Task: estimate the HSE06 hybrid DFT result for interstitial H near the interface of Si4O5N2 on Si(001) (5.5 Å into the Si from interface 1, bonded to 2 Si at charge +1, bonded to 1 Si at charge -1) (remark: one site in one model; its depth differs with its charge; this method missed its lab check).
Answer: thermodynamic charge-state transition energy (+1/-1) from the top of the silicon valence band 0.83 eV, depth of the (+1/-1) transition level below the Si conduction band edge 0.29 eV, E(+1/-1) − EV, with EV of amorphous Si4O5N2 3.34 eV and (+1/-1) charge transition level below the CBM of amorphous Si4O5N2 2.66 eV